At the DFT-PBEsol level, the (010) surface of Li5NBr2 [Immm] (9.0 Å film) shows an E_vac − E_VBM of 2.97 eV.